Relaxed structures from a DFT study of a Si dangling bond (backed by two Si and one O) near the interface of Al2O3 on Si(001)

They can include metastable forms and reference structures, such as a clean host or a free molecule. Learned potentials proposed many of the starting structures, and made any amorphous part.

A reaction's end (Al54ClH4O93Si104, net moment 1 μB), relaxed in HSE06:
256
Lattice="10.8885 0 0 0 10.8885 0 0.0498 0.3116 31.9149" pbc="T T T"
O 1.45 4.224 0.162
O 3.996 7.084 0.177
H 0.111 8.172 0.375
Si 8.356 2.587 0.544
Si 0.191 5.274 0.528
Si 5.095 5.934 0.536
Si 6.013 10.416 0.5
Si 10.662 0.452 0.676
Si 3.036 8.314 0.66
Si 7.745 8.771 0.708
Si 2.498 3.186 0.876
Si 0.979 7.365 1.324
Si 6.851 1.348 1.839
Si 9.537 4.164 1.904
Si 6.785 6.978 1.869
Si 1.356 1.524 2.04
Si 4.125 4.354 2.018
Si 4.293 9.692 2.002
Si 9.462 9.751 1.966
Si 5.521 2.832 3.177
Si 8.185 5.595 3.189
Si 0.008 8.351 3.225
Si 2.831 0.155 3.263
Si 8.164 0.187 3.386
Si 10.845 2.864 3.373
Si 2.781 5.6 3.436
Si 5.521 8.286 3.384
Si 4.144 1.545 4.619
Si 6.848 4.22 4.573
Si 9.548 6.959 4.583
Si 1.421 9.674 4.589
Si 9.533 1.513 4.739
Si 1.353 4.243 4.684
Si 4.117 6.99 4.726
Si 6.859 9.658 4.725
Si 0.063 0.131 5.988
Si 5.473 0.165 6.015
Si 2.763 2.875 5.995
Si 8.175 2.907 6.026
Si 5.498 5.567 5.982
Si 10.895 5.625 6.004
Si 2.74 8.348 6.026
Si 8.235 8.296 6.024
Si 4.123 4.236 7.343
Si 1.404 1.5 7.358
Si 6.833 1.526 7.38
Si 9.552 4.256 7.373
Si 6.851 6.934 7.36
Si 1.388 6.972 7.369
Si 4.107 9.695 7.377
Si 9.598 9.673 7.358
Si 2.748 0.147 8.736
Si 8.229 0.152 8.704
Si 0.029 2.867 8.705
Si 5.465 2.892 8.718
Si 2.772 5.598 8.699
Si 8.207 5.601 8.74
Si 0.047 8.334 8.731
Si 5.483 8.313 8.705
Si 1.402 4.234 10.045
Si 4.114 1.517 10.056
Si 9.568 1.509 10.1
Si 6.843 4.234 10.081
Si 4.134 6.945 10.08
Si 9.566 6.99 10.073
Si 1.39 9.679 10.112
Si 6.867 9.672 10.053
Si 5.522 0.182 11.373
Si 2.74 2.853 11.402
Si 8.173 2.861 11.447
Si 0.046 5.617 11.379
Si 2.76 8.296 11.431
Si 0.026 0.144 11.487
Si 5.533 5.617 11.452
Si 8.209 8.326 11.452
Si 4.161 4.18 12.7
Si 9.54 4.293 12.71
Si 4.184 9.689 12.677
Si 1.401 1.521 12.821
Si 6.829 1.486 12.842
Si 1.383 6.934 12.79
Si 6.902 6.967 12.862
Si 9.521 9.685 12.86
Si 2.822 5.52 14.013
Si 10.839 2.943 14.06
Si 5.527 8.423 14.105
Si 2.859 10.994 14.064
Si 5.449 2.866 14.169
Si 8.276 5.572 14.228
Si 10.878 8.276 14.168
Si 8.149 0.149 14.276
Si 4.153 6.968 15.262
Si 1.439 4.191 15.361
Si 1.443 9.671 15.363
Si 9.498 1.657 15.518
Si 6.834 4.194 15.533
Si 4.103 1.475 15.557
Si 9.6 6.941 15.682
Si 6.769 9.684 15.713
Si 0.466 0.606 16.397
Si 2.156 2.283 16.561
Si 5.698 5.904 16.642
Si 2.674 8.132 16.613
Si 0.519 5.803 16.756
Si 7.957 2.724 17.039
Si 7.979 8.102 17.018
Si 5.601 0.433 17.086
O 1.568 7.017 17.141
O 6.857 6.912 17.272
O 6.972 1.379 17.499
H 0.154 0.316 17.825
H 4.92 5.354 17.767
O 3.593 8.705 17.794
O 2.181 2.351 18.221
O 0.441 5.037 18.2
O 8.528 8.755 18.38
O 8.292 3.342 18.466
O 5.201 0.374 18.717
Al 1.063 3.619 19.245
Al 1.613 0.844 19.279
O 1.489 10.024 19.272
Al 7.031 0.88 19.401
Al 3.736 8.253 19.45
O 8.788 0.6 19.599
O 2.499 4.66 19.6
O 5.434 7.599 19.606
O 0.348 2.042 19.68
O 5.406 4.695 19.819
Al 1.163 6.036 19.752
O 7.922 5.601 19.855
Al 8.652 9.624 19.923
Al 6.26 6.139 20.043
O 2.249 7.465 19.991
Al 7.645 3.764 20.141
O 10.695 7.194 20.089
O 6.587 2.29 20.301
Al 0.859 8.772 20.345
O 6.914 10.153 20.295
Al 4.447 0.203 20.4
O 2.9 1.04 20.493
Al 9.838 1.586 20.626
Al 3.904 4.415 20.578
O 0.275 4.664 20.565
Al 9.126 6.618 20.697
O 4.293 9.397 20.679
O 10.173 9.616 20.799
Al 6.032 8.709 20.956
O 8.084 8.095 21.072
O 9.076 3.116 21.153
O 4.139 3.016 21.616
O 6.121 6.597 21.787
O 5.242 0.719 21.903
O 10.621 0.915 22.039
Al 2.818 1.89 22.049
O 6.939 4.043 22.038
O 3.419 5.477 22.012
Al 5.859 2.488 22.051
Al 10.449 4.423 22.139
O 1.382 9.193 22.1
O 9.096 5.676 22.222
O 1.54 3.103 22.377
Al 10.651 10.02 22.509
Al 4.667 6.453 22.75
O 6.23 9.126 22.719
O 7.371 1.659 22.895
Al 8.213 8.431 22.876
Al 6.679 10.919 22.895
Al 8.336 3.106 22.955
Al 2.185 4.628 22.983
O 0.733 5.591 23.039
Al 7.231 5.561 23.087
O 3.993 7.955 23.239
O 10.003 8.288 23.167
O 8.364 10.204 23.237
O 2.179 0.875 23.319
O 10.081 3.152 23.43
Al 2.434 8.752 23.394
Al 0.443 1.79 23.504
O 5.29 2.721 23.944
Al 10.914 6.976 23.928
O 7.664 7.135 23.944
O 5.497 5.553 23.98
O 10.768 10.799 24.236
O 7.963 4.333 24.288
Al 4.987 9.166 24.258
O 2.99 4.135 24.451
O 5.736 10.813 24.474
O 1.477 7.821 24.556
Al 4.762 4.19 24.698
O 3.207 9.741 24.7
Al 9.151 10.462 24.823
Al 2.153 0.418 25.078
Al 5.087 1.409 25.063
O 1.061 2.035 25.293
O 10.279 6.117 25.33
Al 8.882 5.044 25.57
Al 7.408 7.67 25.632
O 5.716 8.276 25.621
O 3.461 1.552 25.663
O 8.574 9.024 25.676
Al 2.363 3.104 25.858
O 8.551 0.582 26.159
Al 2.009 8.416 26.184
O 7.748 6.09 26.423
O 1.469 10.196 26.449
O 5.89 1.999 26.529
O 4.527 4.329 26.471
O 1.872 4.84 26.64
O 3.479 7.415 26.731
O 9.875 4.195 26.783
Al 0.287 5.719 26.89
Al 3.446 5.687 27.059
O 0.798 7.486 27.141
Al 7.354 1.336 27.155
Al 8.253 9.738 27.335
Al 5.203 8.097 27.396
O 7.255 8.274 27.633
Al 4.766 2.838 27.674
O 2.827 2.857 27.744
Al 0.46 10.848 27.77
O 9.96 9.715 27.92
Al 9.66 2.943 27.956
O 7.949 2.625 28.14
Al 7.621 6.584 28.145
O 5.662 6.524 28.235
O 7.077 10.856 28.198
O 10.592 1.489 28.322
Al 10.66 8.126 28.443
O 4.713 9.39 28.381
O 9.424 6.914 28.554
O 4.5 1.318 28.749
Al 1.902 4.215 28.722
O 0.483 5.236 28.653
O 3.333 5.281 28.828
O 5.627 3.772 28.948
O 1.838 11.031 28.956
Al 2.787 1.607 29.076
Al 5.487 10.717 29.114
O 7.955 5.216 29.253
Al 5.016 5.387 29.407
Al 7.316 3.619 29.509
O 9.847 3.49 29.64
Al 9.794 5.386 29.573
O 1.576 2.783 29.815
O 0.665 8.645 29.768
Al 10.845 2.083 30.131
Al 1.464 9.985 30.361
O 5.78 10.861 30.834
O 5.505 5.598 31.031
O 0.414 0.45 31.05
O 10.259 5.897 31.147
O 7.53 3.186 31.156
H 8.257 8.701 31.256
O 2.772 9.673 31.389
Cl 3.832 2.411 31.467
O 9.77 1.996 31.88

A reaction's end (Al54ClH3O93Si104), relaxed in HSE06:
255
Lattice="10.8885 0 0 0 10.8885 0 0.0498 0.3116 31.9149" pbc="T T T"
O 1.428 4.184 0.138
O 3.992 7.088 0.138
Si 8.335 2.583 0.548
Si 5.08 5.929 0.526
Si 5.992 10.403 0.494
Si 0.212 5.272 0.559
Si 10.654 0.462 0.67
Si 3.003 8.244 0.75
Si 7.717 8.746 0.674
Si 2.489 3.163 0.861
Si 6.841 1.325 1.838
Si 1.357 6.943 1.837
Si 9.522 4.16 1.896
Si 6.768 6.968 1.867
Si 9.477 9.701 1.892
Si 1.348 1.515 2.044
Si 4.106 4.346 2.004
Si 4.29 9.675 2.007
Si 5.502 2.825 3.165
Si 8.172 5.587 3.184
Si 0.011 8.312 3.187
Si 2.821 0.139 3.261
Si 2.689 5.654 3.334
Si 8.185 0.139 3.352
Si 10.839 2.865 3.369
Si 5.514 8.272 3.391
Si 4.133 1.536 4.613
Si 6.833 4.207 4.563
Si 9.532 6.958 4.574
Si 1.397 9.66 4.573
Si 9.525 1.494 4.714
Si 1.361 4.245 4.665
Si 4.086 6.958 4.693
Si 6.863 9.644 4.715
Si 0.052 0.122 5.976
Si 5.472 0.158 5.999
Si 2.751 2.873 5.981
Si 8.164 2.888 6.006
Si 5.473 5.557 5.962
Si 10.889 5.618 5.985
Si 2.728 8.33 6.002
Si 8.226 8.286 6.024
Si 1.396 1.495 7.342
Si 4.115 4.225 7.336
Si 6.831 6.92 7.344
Si 6.826 1.516 7.372
Si 9.543 4.244 7.351
Si 1.379 6.963 7.358
Si 4.098 9.683 7.353
Si 9.591 9.665 7.352
Si 2.742 0.14 8.717
Si 8.222 0.145 8.698
Si 0.02 2.861 8.692
Si 5.459 2.883 8.71
Si 2.763 5.59 8.69
Si 8.194 5.59 8.721
Si 0.041 8.326 8.723
Si 5.471 8.305 8.691
Si 4.106 1.508 10.045
Si 1.393 4.227 10.035
Si 6.857 9.664 10.042
Si 9.561 1.504 10.091
Si 6.836 4.227 10.073
Si 4.125 6.939 10.071
Si 9.555 6.98 10.058
Si 1.385 9.675 10.101
Si 5.515 0.176 11.365
Si 2.733 2.847 11.391
Si 8.168 2.856 11.441
Si 0.037 5.613 11.37
Si 5.527 5.612 11.444
Si 2.754 8.293 11.424
Si 8.202 8.319 11.441
Si 0.022 0.14 11.478
Si 4.154 4.176 12.693
Si 9.534 4.289 12.705
Si 4.178 9.685 12.673
Si 1.397 1.518 12.815
Si 6.823 1.482 12.836
Si 1.375 6.93 12.782
Si 6.897 6.964 12.856
Si 9.515 9.68 12.851
Si 2.817 5.518 14.007
Si 10.835 2.941 14.056
Si 5.524 8.421 14.101
Si 2.855 10.992 14.06
Si 5.445 2.864 14.162
Si 8.272 5.571 14.223
Si 10.874 8.274 14.163
Si 8.146 0.147 14.271
Si 4.15 6.966 15.258
Si 1.434 4.19 15.359
Si 1.439 9.67 15.36
Si 9.495 1.655 15.515
Si 6.83 4.194 15.528
Si 4.1 1.474 15.554
Si 9.596 6.941 15.68
Si 6.766 9.684 15.71
Si 0.464 0.605 16.397
Si 2.154 2.284 16.559
Si 5.696 5.903 16.639
Si 2.672 8.132 16.61
Si 0.516 5.804 16.756
Si 7.956 2.728 17.036
Si 7.975 8.104 17.019
Si 5.6 0.437 17.086
O 1.566 7.018 17.142
O 6.854 6.912 17.272
O 6.973 1.382 17.499
H 0.153 0.317 17.826
H 4.919 5.352 17.765
O 3.593 8.707 17.79
O 2.184 2.356 18.22
O 0.441 5.042 18.203
O 8.523 8.758 18.382
O 8.289 3.349 18.462
O 5.201 0.381 18.719
Al 1.069 3.627 19.245
Al 1.617 0.854 19.281
O 1.496 10.034 19.276
Al 7.033 0.89 19.401
Al 3.738 8.264 19.448
O 8.791 0.61 19.6
O 2.505 4.67 19.596
O 5.437 7.611 19.605
O 0.351 2.052 19.68
O 5.412 4.706 19.823
Al 1.167 6.045 19.751
O 7.925 5.612 19.856
Al 8.654 9.634 19.923
Al 6.264 6.152 20.042
O 2.252 7.475 19.992
Al 7.647 3.775 20.139
O 10.698 7.202 20.09
O 6.591 2.3 20.303
Al 0.863 8.781 20.348
O 6.917 10.164 20.299
Al 4.45 0.213 20.402
O 2.904 1.052 20.497
Al 9.841 1.598 20.626
Al 3.908 4.427 20.579
O 0.288 4.673 20.572
Al 9.128 6.63 20.698
O 4.295 9.406 20.68
O 10.177 9.625 20.799
Al 6.034 8.719 20.959
O 8.088 8.107 21.075
O 9.079 3.128 21.153
O 4.143 3.028 21.619
O 6.123 6.612 21.787
O 5.244 0.732 21.905
O 10.628 0.927 22.037
O 6.944 4.056 22.043
O 3.421 5.49 22.014
Al 2.826 1.9 22.054
Al 5.863 2.501 22.052
Al 10.451 4.437 22.142
O 1.386 9.204 22.104
O 9.098 5.689 22.223
O 1.549 3.111 22.386
Al 10.655 10.033 22.509
O 6.232 9.139 22.723
Al 4.669 6.467 22.75
O 7.374 1.672 22.899
Al 8.218 8.444 22.879
Al 6.682 10.931 22.895
Al 8.339 3.119 22.957
Al 2.186 4.64 22.986
O 0.734 5.604 23.048
Al 7.236 5.575 23.09
O 3.995 7.969 23.245
O 10.007 8.303 23.17
O 8.366 10.217 23.239
O 2.188 0.882 23.323
O 10.086 3.163 23.43
Al 2.438 8.769 23.401
Al 0.448 1.801 23.506
O 5.294 2.738 23.945
Al 10.919 6.994 23.935
O 7.67 7.148 23.949
O 5.502 5.569 23.98
O 10.769 10.817 24.236
O 7.973 4.351 24.294
Al 4.993 9.178 24.262
O 2.992 4.156 24.457
O 5.74 10.827 24.476
O 1.479 7.841 24.564
Al 4.764 4.206 24.699
O 3.211 9.751 24.714
Al 9.154 10.478 24.824
Al 2.166 0.438 25.084
Al 5.101 1.427 25.067
O 1.071 2.049 25.295
O 10.285 6.145 25.343
Al 8.89 5.066 25.576
Al 7.418 7.686 25.638
O 5.725 8.291 25.625
O 3.473 1.572 25.666
O 8.583 9.039 25.679
Al 2.368 3.122 25.864
O 8.554 0.594 26.164
Al 2.02 8.444 26.188
O 7.756 6.108 26.434
O 5.905 2.021 26.531
O 4.529 4.347 26.471
O 1.479 10.227 26.459
O 1.87 4.859 26.652
O 3.486 7.432 26.731
O 9.885 4.224 26.793
Al 0.288 5.75 26.907
Al 3.446 5.705 27.057
Al 7.369 1.365 27.165
O 0.811 7.519 27.161
Al 8.26 9.764 27.334
Al 5.211 8.112 27.397
O 7.266 8.297 27.639
O 2.832 2.872 27.745
Al 4.77 2.854 27.671
Al 0.467 10.884 27.774
O 9.97 9.747 27.921
Al 9.672 2.988 27.98
O 7.964 2.655 28.152
O 5.675 6.546 28.241
Al 7.633 6.607 28.157
O 7.085 10.881 28.205
O 10.603 1.526 28.33
O 4.712 9.408 28.375
Al 10.66 8.158 28.455
O 9.434 6.937 28.561
O 4.505 1.333 28.74
Al 1.907 4.235 28.72
O 0.491 5.263 28.67
O 3.34 5.3 28.826
O 5.636 3.791 28.94
O 1.848 11.031 28.978
Al 2.794 1.622 29.084
Al 5.491 10.734 29.104
O 7.969 5.248 29.284
Al 5.021 5.404 29.401
Al 7.32 3.649 29.518
Al 9.816 5.433 29.615
O 9.858 3.53 29.669
O 1.581 2.803 29.809
O 0.602 8.662 29.825
Al 10.85 2.115 30.143
Al 1.426 10 30.383
O 5.742 10.852 30.831
O 0.404 0.488 31.04
O 5.512 5.593 31.026
O 7.518 3.189 31.157
O 10.319 5.993 31.178
H 8.198 8.666 31.215
Cl 3.818 2.368 31.454
O 2.571 9.617 31.561
O 9.755 2.003 31.89
